Relaxed structures from a DFT study of Zr on Si's site at the Frank partial of interstitial type in Si (Fd-3m)

They can include metastable forms and reference structures, such as a clean host or a free molecule. Learned potentials proposed many of the starting structures, and made any amorphous part.

The defect in the dipole's cell (Si623Zr), relaxed in r2SCAN:
624
Lattice="20.0514 -20.3168 -0.0005 20.2121 20.3168 -0.0013 0 0 15.3992" pbc="T T T"
Si 25.36 -12.387 0.02
Si 18.643 -9.774 0.019
Si 14.117 -9.168 0.006
Si 20.894 -9.016 0.038
Si 14.135 -6.776 0.043
Si 25.564 6.78 0.032
Si 18.794 9.026 0.036
Si 25.58 9.174 -0.001
Si 21.045 9.769 0.016
Si 14.334 12.414 0.017
Si 25.377 -10.042 0.055
Si 27.661 -9.506 0.096
Si 27.662 -7.12 0.108
Si 20.923 -6.663 0.074
Si 29.925 -6.526 0.117
Si 23.204 -5.969 0.091
Si 16.368 -5.902 0.066
Si 29.946 -4.118 0.148
Si 23.253 -3.592 0.125
Si 16.382 -3.521 0.116
Si 25.544 -2.881 0.146
Si 11.8 -2.814 0.121
Si 18.66 -2.74 0.123
Si 21.035 2.749 0.118
Si 27.894 2.832 0.108
Si 23.315 3.526 0.102
Si 16.449 3.607 0.135
Si 23.328 5.907 0.058
Si 16.492 5.984 0.096
Si 9.777 6.568 0.129
Si 18.771 6.674 0.074
Si 12.04 7.152 0.115
Si 12.037 9.536 0.096
Si 14.321 10.068 0.055
Si 25.583 -0.462 0.234
Si 18.711 -0.367 0.185
Si 20.987 0.376 0.179
Si 14.163 2.897 0.165
Si 9.757 4.17 0.176
Si 14.175 0.474 0.277
Si 11.915 -0.295 0.426
Si 27.862 0.334 0.378
Si 8.304 -1.342 1.478
Si 31.434 1.386 1.461
Si 6.016 -1.138 1.606
Si 33.746 -1.115 1.702
Si 5.958 1.124 1.662
Si 33.709 1.145 1.735
Si 3.848 1.955 1.747
Si 22.096 18.345 1.744
Si 19.796 -19.153 1.787
Si 17.546 -15.997 1.837
Si 6.388 -4.771 1.843
Si 8.506 -3.639 1.843
Si 35.86 -1.939 1.762
Si 37.876 1.984 1.795
Si 31.185 3.668 1.838
Si 33.305 4.762 1.831
Si 22.134 16.004 1.84
Si 19.949 19.152 1.766
Si 24.118 -16.061 1.875
Si 19.744 -15.205 1.856
Si 13.088 -13.226 1.868
Si 26.442 -13.249 1.944
Si 19.755 -12.875 1.902
Si 15.264 -12.242 1.891
Si 21.989 -12.144 1.921
Si 15.274 -9.882 1.926
Si 10.811 -9.581 1.891
Si 17.501 -9.024 1.947
Si 10.858 -7.201 1.888
Si 33.336 -4.724 1.899
Si 35.631 -4.238 1.879
Si 6.362 4.742 1.9
Si 28.832 7.222 1.891
Si 22.194 9.029 1.943
Si 28.884 9.597 1.893
Si 24.423 9.885 1.921
Si 17.699 12.17 1.913
Si 24.431 12.242 1.887
Si 19.94 12.881 1.9
Si 26.614 13.22 1.867
Si 13.253 13.267 1.945
Si 19.94 15.21 1.861
Si 28.74 -10.432 2.025
Si 22.011 -9.809 1.96
Si 24.286 -9.179 1.981
Si 31 -7.477 2.028
Si 24.31 -6.815 2.014
Si 17.52 -6.66 1.986
Si 26.59 -6.194 2.037
Si 12.978 -6.035 1.971
Si 19.782 -5.883 2.002
Si 12.968 -3.598 2.035
Si 19.817 -3.519 2.041
Si 15.227 -2.738 2.047
Si 24.468 2.748 2.036
Si 19.881 3.531 2.039
Si 26.723 3.611 2.023
Si 19.913 5.896 2.001
Si 26.716 6.047 1.965
Si 13.106 6.213 2.043
Si 22.177 6.667 1.98
Si 15.386 6.833 2.017
Si 8.694 7.504 2.038
Si 15.407 9.198 1.982
Si 17.68 9.832 1.956
Si 10.954 10.457 2.023
Si 26.631 -3.786 2.066
Si 28.909 -3.136 2.115
Si 22.107 -2.787 2.053
Si 22.147 -0.41 2.099
Si 17.57 0.423 2.117
Si 24.426 0.351 2.135
Si 17.593 2.8 2.062
Si 10.79 3.16 2.136
Si 13.068 3.805 2.08
Si 15.304 -0.341 2.173
Si 28.831 -0.698 2.397
Si 10.877 0.72 2.426
Si 8.828 -0.07 3.34
Si 30.876 0.084 3.311
Si 5.041 -1.929 3.554
Si 32.532 -1.588 3.61
Si 7.154 1.595 3.584
Si 34.686 1.951 3.637
Si 20.792 -18.345 3.712
Si 2.886 -1.162 3.661
Si 36.855 -1.148 3.688
Si 2.872 1.151 3.684
Si 36.831 1.163 3.682
Si 18.939 18.349 3.698
Si 20.825 -16.002 3.779
Si 23.043 -15.262 3.8
Si 16.464 -15.229 3.776
Si 16.431 -12.909 3.815
Si 23.078 -12.949 3.844
Si 18.644 -12.101 3.831
Si 11.956 -10.244 3.816
Si 9.71 -6.55 3.806
Si 5.185 -4.219 3.76
Si 9.729 -4.157 3.791
Si 32.245 -3.875 3.821
Si 7.443 3.882 3.823
Si 29.955 4.167 3.784
Si 34.506 4.236 3.763
Si 29.982 6.557 3.8
Si 32.123 7.706 3.794
Si 27.737 10.251 3.818
Si 21.05 12.109 3.828
Si 27.783 12.613 3.798
Si 23.264 12.916 3.809
Si 16.615 12.962 3.844
Si 23.229 15.238 3.771
Si 16.646 15.275 3.805
Si 18.864 16.008 3.782
Si 25.358 -12.391 3.87
Si 25.372 -10.047 3.905
Si 18.649 -9.761 3.869
Si 27.656 -9.516 3.946
Si 14.116 -9.173 3.854
Si 20.897 -9.011 3.888
Si 14.134 -6.779 3.892
Si 20.922 -6.66 3.924
Si 23.201 -5.97 3.942
Si 16.369 -5.903 3.915
Si 23.325 5.91 3.909
Si 16.492 5.986 3.946
Si 18.77 6.676 3.923
Si 25.559 6.787 3.886
Si 18.794 9.028 3.885
Si 25.577 9.179 3.852
Si 12.036 9.532 3.946
Si 21.045 9.769 3.866
Si 14.32 10.062 3.907
Si 14.335 12.405 3.871
Si 27.652 -7.134 3.959
Si 29.916 -6.551 3.97
Si 29.932 -4.155 4.008
Si 23.245 -3.594 3.977
Si 16.383 -3.522 3.964
Si 25.531 -2.884 3.999
Si 11.8 -2.816 3.971
Si 18.662 -2.74 3.97
Si 18.716 -0.367 4.028
Si 20.995 0.378 4.019
Si 21.032 2.751 3.968
Si 27.885 2.828 3.959
Si 14.163 2.897 4.013
Si 23.31 3.529 3.954
Si 16.448 3.608 3.984
Si 9.756 4.168 4.027
Si 9.775 6.566 3.979
Si 12.039 7.149 3.964
Si 25.523 -0.462 4.103
Si 14.174 0.474 4.125
Si 27.78 0.31 4.244
Si 11.915 -0.296 4.274
Si 8.306 -1.342 5.329
Si 31.387 1.355 5.31
Si 6.018 -1.138 5.457
Si 33.729 -1.116 5.543
Si 5.964 1.124 5.521
Si 33.67 1.142 5.485
Si 19.76 -19.152 5.622
Si 35.84 -1.946 5.606
Si 3.856 1.955 5.611
Si 37.828 1.978 5.613
Si 22.092 18.346 5.596
Si 19.944 19.154 5.62
Si 24.111 -16.061 5.725
Si 17.56 -15.998 5.696
Si 19.754 -15.206 5.712
Si 13.076 -13.21 5.722
Si 15.261 -12.236 5.742
Si 10.812 -9.59 5.745
Si 10.859 -7.208 5.74
Si 6.387 -4.769 5.695
Si 35.623 -4.246 5.726
Si 8.507 -3.64 5.693
Si 31.181 3.649 5.682
Si 33.297 4.784 5.692
Si 28.834 7.211 5.735
Si 28.884 9.589 5.74
Si 24.43 12.244 5.739
Si 26.613 13.222 5.719
Si 19.94 15.213 5.711
Si 22.134 16.005 5.691
Si 26.441 -13.251 5.795
Si 19.753 -12.875 5.752
Si 21.987 -12.146 5.772
Si 15.272 -9.88 5.778
Si 22.009 -9.811 5.81
Si 24.283 -9.183 5.832
Si 17.5 -9.022 5.797
Si 17.517 -6.66 5.837
Si 12.978 -6.04 5.822
Si 33.328 -4.73 5.75
Si 6.357 4.741 5.75
Si 26.713 6.045 5.815
Si 22.176 6.667 5.832
Si 22.192 9.029 5.795
Si 15.406 9.199 5.837
Si 17.683 9.824 5.811
Si 24.421 9.886 5.775
Si 17.703 12.159 5.773
Si 19.939 12.882 5.751
Si 13.249 13.262 5.795
Si 28.738 -10.437 5.875
Si 30.997 -7.489 5.88
Si 24.304 -6.82 5.864
Si 26.584 -6.202 5.887
Si 19.779 -5.884 5.853
Si 26.619 -3.795 5.916
Si 12.968 -3.601 5.885
Si 19.811 -3.52 5.892
Si 22.098 -2.789 5.905
Si 15.228 -2.74 5.896
Si 24.46 2.748 5.886
Si 17.59 2.8 5.91
Si 19.876 3.532 5.889
Si 26.719 3.608 5.875
Si 13.069 3.804 5.93
Si 19.911 5.898 5.852
Si 13.106 6.213 5.893
Si 15.385 6.834 5.869
Si 8.693 7.5 5.889
Si 10.953 10.449 5.874
Si 28.896 -3.15 5.966
Si 22.12 -0.411 5.956
Si 15.304 -0.342 6.02
Si 17.57 0.422 5.961
Si 24.384 0.351 5.998
Si 10.791 3.16 5.986
Si 28.801 -0.711 6.245
Si 10.882 0.72 6.275
Si 8.836 -0.072 7.19
Si 30.841 0.08 7.168
Si 5.04 -1.928 7.404
Si 7.167 1.595 7.436
Si 34.663 1.95 7.388
Si 32.511 -1.588 7.453
Si 2.885 -1.16 7.51
Si 36.832 -1.147 7.533
Si 2.844 1.153 7.532
Si 36.808 1.164 7.518
Si 18.922 18.353 7.548
Si 20.755 -18.347 7.556
Si 20.822 -16.005 7.638
Si 16.46 -15.232 7.626
Si 5.183 -4.218 7.611
Si 9.731 -4.158 7.64
Si 29.947 4.165 7.622
Si 34.503 4.231 7.607
Si 29.981 6.554 7.649
Si 27.785 12.611 7.647
Si 23.227 15.24 7.623
Si 18.86 16.011 7.631
Si 23.04 -15.265 7.655
Si 23.075 -12.952 7.695
Si 16.429 -12.912 7.663
Si 25.355 -12.394 7.721
Si 18.641 -12.104 7.681
Si 11.957 -10.249 7.676
Si 18.647 -9.764 7.719
Si 14.115 -9.176 7.708
Si 20.895 -9.014 7.738
Si 14.133 -6.781 7.745
Si 9.71 -6.55 7.655
Si 32.239 -3.875 7.67
Si 7.445 3.884 7.671
Si 25.562 6.782 7.741
Si 32.123 7.7 7.657
Si 18.793 9.028 7.742
Si 25.579 9.175 7.702
Si 21.045 9.77 7.717
Si 27.739 10.247 7.666
Si 21.05 12.11 7.679
Si 14.331 12.417 7.729
Si 23.263 12.918 7.661
Si 16.612 12.966 7.696
Si 16.643 15.279 7.655
Si 25.369 -10.051 7.755
Si 27.654 -9.52 7.797
Si 27.649 -7.139 7.808
Si 20.918 -6.663 7.775
Si 29.913 -6.558 7.818
Si 23.197 -5.974 7.792
Si 16.366 -5.905 7.766
Si 23.237 -3.598 7.828
Si 16.38 -3.524 7.815
Si 25.522 -2.89 7.849
Si 11.801 -2.816 7.82
Si 18.657 -2.742 7.821
Si 21.026 2.75 7.816
Si 27.876 2.824 7.812
Si 23.303 3.528 7.804
Si 16.449 3.607 7.835
Si 23.325 5.909 7.761
Si 16.492 5.984 7.797
Si 9.777 6.567 7.83
Si 18.77 6.675 7.776
Si 12.041 7.15 7.816
Si 12.036 9.533 7.798
Si 14.319 10.07 7.76
Si 29.927 -4.165 7.855
Si 25.5 -0.468 7.949
Si 18.701 -0.368 7.88
Si 20.971 0.377 7.871
Si 14.164 2.897 7.864
Si 9.757 4.17 7.876
Si 14.178 0.473 7.975
Si 11.918 -0.296 8.124
Si 27.753 0.302 8.09
Si 8.308 -1.343 9.177
Si 33.628 1.142 9.228
Si 31.343 1.358 9.161
Si 6.021 -1.138 9.305
Si 33.69 -1.112 9.4
Si 5.963 1.124 9.363
Si 3.854 1.955 9.449
Si 22.088 18.349 9.442
Si 19.731 -19.15 9.475
Si 6.388 -4.771 9.543
Si 8.507 -3.64 9.542
Si 35.815 -1.928 9.458
Si 37.788 1.975 9.466
Si 31.17 3.653 9.522
Si 22.129 16.007 9.541
Si 19.939 19.156 9.465
Si 24.118 -16.061 9.575
Si 17.537 -16.004 9.555
Si 19.737 -15.211 9.567
Si 13.085 -13.24 9.581
Si 26.443 -13.248 9.645
Si 19.747 -12.881 9.603
Si 15.259 -12.248 9.594
Si 21.983 -12.15 9.622
Si 15.271 -9.888 9.63
Si 10.812 -9.585 9.598
Si 17.497 -9.028 9.648
Si 10.859 -7.204 9.592
Si 33.325 -4.695 9.615
Si 35.622 -4.231 9.572
Si 6.362 4.742 9.601
Si 33.298 4.742 9.553
Si 28.834 7.213 9.583
Si 22.194 9.028 9.644
Si 28.886 9.59 9.589
Si 24.422 9.885 9.624
Si 17.698 12.173 9.631
Si 24.431 12.242 9.588
Si 19.938 12.884 9.6
Si 26.614 13.22 9.567
Si 19.934 15.214 9.561
Si 28.741 -10.432 9.727
Si 22.006 -9.815 9.66
Si 24.281 -9.185 9.682
Si 31 -7.481 9.731
Si 24.302 -6.823 9.714
Si 17.515 -6.665 9.688
Si 26.583 -6.204 9.736
Si 12.978 -6.037 9.672
Si 19.776 -5.889 9.704
Si 12.968 -3.598 9.735
Si 19.807 -3.524 9.742
Si 15.228 -2.738 9.748
Si 24.454 2.74 9.731
Si 19.879 3.53 9.741
Si 26.715 3.593 9.739
Si 19.912 5.895 9.703
Si 26.719 6.034 9.668
Si 13.107 6.214 9.744
Si 22.176 6.666 9.683
Si 15.386 6.834 9.718
Si 8.694 7.504 9.739
Si 15.407 9.199 9.685
Si 17.68 9.834 9.665
Si 10.955 10.455 9.725
Si 13.247 13.289 9.653
Si 26.615 -3.8 9.764
Si 28.894 -3.155 9.806
Si 22.093 -2.793 9.756
Si 22.101 -0.415 9.802
Si 24.355 0.346 9.836
Si 17.57 0.422 9.818
Si 17.592 2.799 9.762
Si 10.791 3.16 9.835
Si 13.07 3.805 9.78
Si 15.305 -0.341 9.874
Si 28.784 -0.725 10.069
Si 10.88 0.72 10.125
Si 8.832 -0.07 11.039
Si 30.81 0.081 11.026
Si 34.574 1.762 11.21
Si 5.042 -1.929 11.25
Si 7.16 1.596 11.283
Si 20.768 -18.346 11.389
Si 32.561 -1.468 11.4
Si 2.887 -1.161 11.354
Si 36.847 -1.159 11.381
Si 36.779 1.143 11.378
Si 2.853 1.152 11.371
Si 29.907 4.196 11.433
Si 18.935 18.345 11.395
Si 20.829 -16.004 11.481
Si 16.417 -15.284 11.495
Si 23.046 -15.262 11.502
Si 16.408 -12.95 11.516
Si 23.079 -12.948 11.544
Si 18.625 -12.127 11.531
Si 11.965 -10.241 11.525
Si 9.709 -6.547 11.505
Si 5.184 -4.218 11.459
Si 9.73 -4.155 11.49
Si 32.272 -3.783 11.54
Si 7.446 3.883 11.522
Si 34.469 4.088 11.461
Si 29.991 6.575 11.498
Si 32.13 7.71 11.502
Si 27.739 10.246 11.515
Si 21.051 12.109 11.526
Si 27.785 12.61 11.496
Si 23.264 12.918 11.509
Si 23.228 15.239 11.469
Si 16.625 15.317 11.521
Si 18.857 16.008 11.483
Si 25.36 -12.386 11.57
Si 25.377 -10.041 11.605
Si 18.637 -9.781 11.57
Si 27.662 -9.505 11.647
Si 14.119 -9.167 11.557
Si 20.887 -9.025 11.588
Si 14.136 -6.776 11.594
Si 20.912 -6.673 11.625
Si 23.19 -5.985 11.642
Si 16.369 -5.902 11.617
Si 23.327 5.907 11.61
Si 16.492 5.984 11.646
Si 18.771 6.674 11.625
Si 25.563 6.781 11.586
Si 18.794 9.026 11.588
Si 25.58 9.174 11.551
Si 12.037 9.536 11.648
Si 21.045 9.769 11.566
Si 14.321 10.069 11.606
Si 14.333 12.414 11.571
Si 16.606 12.994 11.554
Si 27.665 -7.119 11.659
Si 29.931 -6.529 11.666
Si 29.961 -4.126 11.701
Si 23.23 -3.613 11.679
Si 16.382 -3.521 11.666
Si 25.51 -2.909 11.697
Si 11.8 -2.815 11.67
Si 18.659 -2.74 11.673
Si 18.709 -0.367 11.736
Si 20.984 0.376 11.732
Si 21.032 2.749 11.67
Si 27.895 2.779 11.671
Si 14.163 2.897 11.714
Si 23.31 3.525 11.655
Si 16.449 3.607 11.685
Si 9.758 4.17 11.726
Si 9.777 6.568 11.679
Si 12.041 7.152 11.666
Si 25.456 -0.502 11.775
Si 14.175 0.474 11.827
Si 27.684 0.29 11.892
Si 11.916 -0.295 11.975
Si 8.305 -1.341 13.027
Si 30.378 1.432 12.973
Si 6.017 -1.137 13.154
Si 5.959 1.124 13.212
Si 19.752 -19.151 13.305
Si 35.757 -1.818 13.305
Si 33.75 -0.687 13.275
Zr 33.136 1.923 13.341
Si 3.85 1.955 13.297
Si 37.812 1.968 13.292
Si 22.096 18.346 13.289
Si 19.949 19.155 13.31
Si 24.117 -16.061 13.424
Si 17.56 -16.014 13.396
Si 19.754 -15.21 13.412
Si 13.099 -13.202 13.428
Si 15.274 -12.23 13.444
Si 10.81 -9.581 13.443
Si 10.859 -7.201 13.439
Si 6.388 -4.77 13.393
Si 33.326 -4.71 13.446
Si 35.594 -4.145 13.428
Si 8.506 -3.638 13.391
Si 31.072 3.718 13.38
Si 6.362 4.743 13.45
Si 33.262 4.781 13.388
Si 28.834 7.213 13.432
Si 28.887 9.59 13.438
Si 24.431 12.243 13.437
Si 19.94 12.88 13.448
Si 26.614 13.221 13.417
Si 19.94 15.209 13.407
Si 22.133 16.005 13.389
Si 26.444 -13.247 13.494
Si 19.751 -12.88 13.451
Si 21.987 -12.145 13.471
Si 15.277 -9.873 13.478
Si 22.012 -9.809 13.51
Si 24.289 -9.175 13.532
Si 17.502 -9.022 13.498
Si 17.519 -6.66 13.537
Si 12.978 -6.034 13.521
Si 26.721 6.033 13.51
Si 22.177 6.666 13.531
Si 22.194 9.029 13.493
Si 15.407 9.198 13.533
Si 17.681 9.829 13.509
Si 24.423 9.885 13.472
Si 17.7 12.167 13.47
Si 13.253 13.28 13.491
Si 28.742 -10.429 13.575
Si 31.002 -7.473 13.58
Si 24.317 -6.809 13.563
Si 26.601 -6.178 13.585
Si 19.78 -5.885 13.554
Si 26.649 -3.764 13.611
Si 12.968 -3.597 13.585
Si 19.812 -3.521 13.593
Si 28.938 -3.093 13.642
Si 22.099 -2.791 13.607
Si 15.228 -2.737 13.597
Si 24.47 2.74 13.582
Si 17.593 2.8 13.612
Si 19.88 3.53 13.591
Si 26.728 3.594 13.57
Si 13.069 3.805 13.63
Si 19.913 5.895 13.552
Si 13.106 6.214 13.593
Si 15.386 6.834 13.568
Si 8.695 7.506 13.588
Si 10.956 10.461 13.575
Si 22.128 -0.414 13.664
Si 15.304 -0.341 13.724
Si 24.398 0.342 13.701
Si 17.57 0.422 13.668
Si 10.791 3.16 13.685
Si 28.915 -0.593 13.863
Si 10.879 0.72 13.975
Si 31.089 0.157 14.827
Si 8.83 -0.071 14.889
Si 5.04 -1.928 15.101
Si 32.643 -1.584 15.12
Si 7.159 1.596 15.132
Si 20.761 -18.346 15.241
Si 2.885 -1.161 15.206
Si 36.873 -1.168 15.227
Si 2.848 1.153 15.22
Si 18.954 18.334 15.24
Si 20.83 -16.004 15.333
Si 16.421 -15.276 15.304
Si 5.184 -4.218 15.308
Si 9.729 -4.155 15.339
Si 36.955 1.132 15.258
Si 34.797 1.781 15.281
Si 34.478 4.093 15.312
Si 27.785 12.611 15.346
Si 23.228 15.239 15.319
Si 16.631 15.311 15.335
Si 18.866 15.999 15.329
Si 23.047 -15.262 15.352
Si 16.417 -12.943 15.363
Si 23.08 -12.948 15.393
Si 18.633 -12.12 15.38
Si 11.961 -10.24 15.365
Si 9.708 -6.546 15.354
Si 32.264 -3.856 15.369
Si 7.445 3.883 15.371
Si 29.923 4.203 15.363
Si 29.981 6.579 15.355
Si 32.124 7.712 15.352
Si 27.74 10.247 15.364
Si 21.051 12.11 15.377
Si 23.264 12.917 15.358
Si 16.608 12.989 15.383
